Simulation summary

* Ga4BaGe3 (No. 123): vdW-DF-C09 D(E) averaged from about 0.2 eV below to about 0.2 eV above EF 0.339 states/eV per atom
* VWS4 (Amm2), on the lattice of NbWS4: vdW-DF-cx D(E) averaged from about 0.2 eV below to about 0.2 eV above EF 0.357 states/eV per atom, spin polarization around the Fermi energy -44.20 %, maximum site-projected spin moment 0.659 Bohr magnetons